| crystal | symmetry | system | method | remark | result |
|---|---|---|---|---|---|
| C | Fd3̄m | under a constant hydrostatic tension of 2 GPa, in tension along [100], other stresses relaxed, stress and strain counted from the hydrostatic state | r2SCAN | - | ΔV/V0 at 1% tensile strain 0.8 %; ΔV/V0 at 2.5% tensile strain 2.1 %; ΔV/V0 at 5% tensile strain 4.3 %; ΔV/V0 at 7.5% tensile strain 6.7 %; ΔV/V0 at 10% tensile strain 9.2 %; ΔV/V0 at 12.5% tensile strain 11.7 % |
| wurtzite GaN | P6₃mc | vacancy on the Ga sublattice complexed with a F interstitial, charge +1, spin 3/2, about C3v symmetry, nucleus: Ga with 4 N at 1.94 to 1.95 Å, 3.46 Å from the atom with the most spin, mean of 3 alike | DD-PBE0 on HSE06 geometries | a state with opposed spins is lower; the ground state is unsure | ⁶⁹Ga quadrupole coupling constant 2.60 MHz; local spin population from Voronoi analysis -0.001 electrons |
| excess Cu atom in non-crystalline Y₂Si₂O₇ | - | charge +2, mean over cells' lowest sites | r2SCAN | a learned potential made the glass | QB(Cu) 1.17 e; M_tot 1 μB |
| SiO₂(101) (α-cristobalite, single SiOH: 4.9 nm⁻²) | - | N atom (in C8H19HfN2; bonded to 2 C and Hf; accepting an H bond from O) of the adsorbed product of the step O-Hf(NEt2)3* → O-Hf(NEt2)(NEtCHMe)* + HNEt2 (earlier: Hf(NEt2)4 binds at O-H and loses NEt2 as HNEt2), coverage 0.61 per nm² | r²SCAN+rVV10 | the product may have lower forms | N-C bond distance 1.48 Å; N-Hf bond distance 2.12 Å; H-bond distance as acceptor, measured to the H on the donor O 1.57 Å; Δz above the uppermost heavy atom of the adsorbate-free surface 1.7 Å |
| isolated neutral Sc–As atom pair | - | lowest electronic state found, spin-unrestricted | scalar-relativistic r²SCAN | - | expectation value of the S² operator with the atoms 1.2 Å apart 2.00; expectation value of the S² operator with the atoms 1.3 Å apart 2.00; expectation value of the S² operator with the atoms 1.4 Å apart 2.00; expectation value of the S² operator with the atoms 1.5 Å apart 2.00; expectation value of the S² operator with the atoms 1.6 Å apart 2.00; expectation value of the S² operator with the atoms 1.8 Å apart 0.10 |
| oxygen vacancy near the interface of silicon (001) with SiO₂ | - | 0.2 Å into the Si from interface 2, at a site bonded to 2 Si | r2SCAN | one site in one model; shallow levels aren't counted | thermodynamically stable charge state across the entire band gap of Si 0.00 e |
| amorphous mixed oxide of indium, gallium and zinc in the atomic proportions 1:1:2 | - | Ga atom (bonded to 4 O; 3.98 Å from the defect) at interstitial H (charge +1; as a hydroxyl; nearest metals Zn at 2.4 Å, Zn at 2.6 Å, Zn at 2.9 Å, In at 2.9 Å and In at 3.4 Å) | r2SCAN | such values missed their lab check; a learned potential made the glass | ⁷¹Ga quadrupolar coupling constant C_Q -9.7 MHz; ηQ 0.74 |
| TiO₂ (anatase, 8 f.u.) with 1 of the Ti sites occupied by Be and 1 of the O sites vacant | - | lowest arrangement found, stress-free, space group P1, the ideal anatase cell's axes a ≤ b | PBEsol on r²SCAN+rVV10 geometries | not checked against measurements | average oxygen Born charge along a -2.85 e; average Born effective charge of O along the b axis -2.50 e; average c-axis Born charge of oxygen -2.60 e |
| ordered In₀.₁₂₅Al₀.₈₇₅N | Cm | Ar interstitial, an ordered alloy | G₀W₀@r²SCAN + r²SCAN relaxation energies | the carriers may be the host's own; a lower state may be missing; an unsure finite-size correction; the host's gap may be too narrow; not converged with the cell's size; not checked against measurements | trap level Et − Ev (2+/+) 0.80 eV |
| underdense amorphous InGaZnO₄ of density 4.75 g/cm³ | - | O atom (bonded to 2 Ga and 1 Zn; 3.84 Å from the defect) at interstitial H (charge +1; as a hydroxyl; nearest metals Zn at 2.6 Å, Zn at 2.6 Å and In at 3.1 Å) | r2SCAN | such values missed their lab check; a learned potential made the glass | ¹⁷O quadrupole coupling constant (C_Q) 4.77 MHz; ηQ 0.35 |
| HCl-treated ZnO(101̄0) (wurtzite, bare before treatment, 0.7 molecules adsorbed per nm²) | - | 1.34 nm² cell | r²SCAN+rVV10 | - | number of severed backbonds in the slab cell 0.0 |
| dissociation of adsorbed Hacac into adsorbed acac and H on Rh(211) | - | Hacac: acetylacetone (enol), acac: acetylacetonate | RPBE//rev-vdW-DF2 | not checked against measurements | ΔE of reaction with adsorbates at infinite separation -0.22 eV |
| a-HfO₂ slab with 6.7 surface OH per nm² | - | reaction O-H* + BuCN → O-(BuCN·H)* (BuCN = pentanenitrile), 1.19 nm² cell | ωB97M-V//r²SCAN+rVV10 | r2SCAN+rVV10 missed its lab check on barriers; one patch of a glass that a learned potential made | surface reaction barrier starting from the adsorbed state 1.63 eV; transition-state level, with the zero of energy at the separated reactants 0.41 eV |
| SiMe3(NMe2) adsorbed on bare Cu2O(111) | - | coverage 0.81 per nm², intact | r²SCAN+rVV10 | not checked against measurements; the surface is metastable, as it has a lower form | ΔE_ads (negative means binding) -1.80 eV |
| tetragonal (P42/nmc) ZrO2 with Sc on 3.12% of the cation sites and Ta on 3.12% of the cation sites | - | stress-free, one quasi-random Zr30ScTaO64 cell | PBEsol | not checked against measurements | theoretical bandgap (counting any defect levels) 3.94 eV |
| TaN | Fm3̄m | in shear on (110) along [1-10], other stresses relaxed | r2SCAN | in r2SCAN the structure is unstable, or nearly so, even before it's strained | interatomic distance of the most elongated Ta-N neighbor pair at 13% applied shear strain 2.387 Å; interatomic distance of the most elongated Ta-N neighbor pair at 14% applied shear strain 2.405 Å; interatomic distance of the most elongated Ta-N neighbor pair at 17.5% applied shear strain 2.480 Å |
| clean Pt(111) | - | one impact of a neutral 4 eV Xe atom, incident at 45° from the normal, on a line that passes 1.37 Å from Pt at the top and 0.74 Å from Pt at the top, slab at 0 K, depths below the host's highest atom, negative above it | r²SCAN molecular dynamics | one trajectory, not a mean | E_kin,proj(t = 142.3 fs) 2.05 eV; E_kin,proj(t = 172.3 fs) 2.09 eV; E_kin,proj(t = 244.3 fs) 2.59 eV; E_kin,proj(t = 280.3 fs) 2.62 eV; E_kin,proj(t = 316.3 fs) 2.59 eV; E_kin,proj(t = 388.3 fs) 2.54 eV |
| amorphous mixed oxide of indium, gallium and zinc in the atomic proportions 2:2:1 | - | O atom (bonded to 2 In and 2 Ga; to 1 In and 2 Ga without the defect; 3.30 Å from the defect) at interstitial H (charge -1; as H on metal; nearest metals In at 1.7 Å, Ga at 2.5 Å, Ga at 2.6 Å, Ga at 3.3 Å and Ga at 3.3 Å) | HSE06 on r²SCAN geometries | such values missed their lab check; a learned potential made the glass; the structure isn't a minimum in HSE06; usually not the lowest form at this charge | ¹⁷O quadrupole coupling constant (C_Q) -2.85 MHz |
| the gas-phase dissociation AsOI2⁻ → AsI2⁻ + O | - | - | ωB97M-V//ωB97X-D3(BJ) | not checked against measurements; a ground state's spin is unsure | fragmentation energy at 0 K 5.37 eV |
| As₂Se₃ | C2/m | substitutional Co impurity at the As site, on the 4i site with 6 Se neighbours at a mean 2.68 Å | HSE06 | this charge state isn't settled | shortest Co–Se bond length, q = 0 2.39 Å; cobalt displacement from the lattice site in the 0 charge state 0.18 Å; shortest Co–Se bond length, q = -1 2.56 Å; cobalt displacement from the lattice site in the -1 charge state 0.13 Å; shortest Co–Se bond length, q = -3 2.57 Å; cobalt displacement from the lattice site in the -3 charge state 0.26 Å |
| oxygen-vacancy–sulfur complex near the interface of an amorphous Al₂O₃ film on amorphous InGaZn₄O₇ | - | 0.2 Å into the amorphous Al2O3 from interface 1 | HSE06 | one site in one model | total spin magnetization in charge state 0 0.00 μB; closest-neighbor bond length of the S atom, to Zn, charge state 0 2.243 Å; intrinsic atomic orbital (IAO) partial charge of S in charge state 0 -0.65 e |
| gas-phase ligand exchange Mo(CH2CHCH2)Cp(CO)2 + AlH3 → MoH(CH2CHCH2)(CO)2 + AlH2Cp | - | - | PBE0-D3(BJ)//ωB97X-D3(BJ) | not checked against measurements | ΔrH(298 K) 195.1 kJ/mol |
| clean Cu(111) | - | reaction Ru(EtCp)2 → Ru(EtCp)* + EtCp* (Ru(EtCp)2 = bis(ethylcyclopentadienyl)ruthenium) at a full inhibitor layer of hexanethiol (bound by HexSH → C6H13S* + ½ H2; 6.1 per nm²), 1.48 nm² cell | r²SCAN+rVV10 | not checked against measurements; from a constrained structure, not a true saddle; the inhibitors move aside, over an unknown barrier | transition-state level, with the zero of energy at the separated reactants 11.17 eV; surface reaction barrier starting from the adsorbed state 11.63 eV; shift of the transition-state energy by the inhibitor, inhibited less uninhibited surface, each at its best site 11.30 eV |
| diamond cubic Si | - | Al at a substitutional site complexed with Pt at a substitutional site, charge 0, spin 1/2, about C1 symmetry, nucleus: Si with 3 Si at 2.34 to 2.36 Å and 1 Al at 2.43 Å, 6.07 Å from the atom with the most spin | PBEsol on HSE06 geometries | - | local spin population from Voronoi analysis 0.044 electrons |
| Si₃₂C₁₆O₄₈H₃₂ supercell representing OSG (SiCOH) with one CH₂ bridge per three oxygen bridges | - | reaction Si-O + H2 → Si-H + H-O of one molecule with one Si-O bond, at one 1.62 Å bond picked as typical, with the attacked Si bonded to 3 O and 1 C, and the leaving O to 2 Si at an angle of 138° to the bond | rev-vdW-DF2 on r²SCAN+rVV10 geometries | not checked against measurements; the glass is a bond-switching model | encounter complex energy relative to the infinitely separated molecule and glass 0.00 eV |
| beta-Ga₂O₃ | C2/m | substitutional N impurity at the O site, on the O site with 3 Ga neighbours at a mean 1.91 Å, net spin 0 μB at charge +3 and 1 μB at charge +2, in a metastable form at charge +3 | r²SCAN + one-dimensional multiphonon theory with HSE06 coupling | one charge is never the lowest (negative U); a lower electronic state was found; one charge would lose its carrier to a band; from an extrapolated curve; other routes probably dominate; such values missed their lab check badly, and real capture can be far faster | σn (direct multiphonon, 300 K, q = +3) 4.1e-22 cm² |
| the gas-phase reaction Ir(EtCp)(cod) → Ir(EtCp) + cod | - | cod: 1,5-cyclooctadiene | a collision-limit estimate on CCSD(T)//PBE0-D3(BJ) | not checked against measurements | maximum possible log10 k∞ at 200 °C, k∞ in s⁻¹ -33.6; maximum possible log10 k∞ at 300 °C, k∞ in s⁻¹ -23.8; maximum possible log10 k∞ at 400 °C, k∞ in s⁻¹ -17.0 |
| gas-phase reaction B(iPr)3 → B(iPr)2 + iPr | - | - | PBE0-D3(BJ) | not checked against measurements | ΔH_diss(298 K) of the bond 381.0 kJ/mol; entropy change of the reaction at 298 K and 1 bar 219 J/(mol K) |
| fluorinated monoclinic HfO₂(1̄11) surface at a F coverage of 18.3 nm⁻² | - | reaction Hf(hfac)3* + F* + Hhfac(g) → Hf(hfac)4* + HF(g) at a top Hf atom (originally bonded to already come out onto the surface, 6.3 Å from its site, and has 6 F), in a rebuilt form of the surface, 1.31 nm² cell | r²SCAN+rVV10 | not checked against measurements; crowded by its periodic images; the surface has many rebuilt forms, and lower ones may exist; the surface is metastable, as it has a lower form | reaction energy of the ligand's uptake 0.17 eV |
| single-electron reduction of the [IrCl₃(H₂O)₃]⁺ cation to its neutral form in water | - | - | LC-ωPBE-D3(BJ)/SMD//B3LYP-D4 with no outer waters and a literature proton hydration energy | the same calculation in ωB97M-V/SMD missed its lab check; the method's mean absolute error on like measurements is 0.44 V | E⁰ vs. standard hydrogen electrode 1.91 V |
| (100) boundary between ferroelectric domains with polarizations 180° apart in tetragonal KNbO₃ | - | at -2% biaxial strain across the polar axis | PBEsol | not checked against measurements | DW energy 26.1 mJ/m²; polarization change from one side of the DW to the other 107.0 μC/cm² |
| an isolated pair of neutral Sb and Hg atoms | - | lowest electronic state found, relative to the separate atoms | scalar-relativistic MP2 | not checked against measurements | V(r = 1.5 Å) 39.64 eV; V(r = 1.6 Å) 25.82 eV; V(r = 1.8 Å) 10.90 eV; V(r = 2 Å) 4.542 eV; V(r = 2.2 Å) 1.942 eV; V(r = 2.4 Å) 1.025 eV |